DFT results

[r2SCAN+rVV10] Ge(111) with 1 ML on-top H (one per top Ge) and 1.6 O/nm² adsorbed, removal of one surface atom as Ge(g), 1.25 nm^2 surface supercell (remark: not checked against measurements; an upper bound): ΔE_rem (minimum over sites found, any ligands supplied by the surface) = 5.61 eV